HfTiFe3P2 (hafnium titanium iron phosphide) (space group R3m)
functional: DFT (LDA)
remark: doubtful: it includes the strain energy of another functional's geometry
formation energy from the elements: -0.9 eV atom⁻¹

Mo4N3 (space group C2/m)
functional: PET-MAD-S 1.6 (machine-learned potential)
formation energy from the elements: -0.5 eV atom⁻¹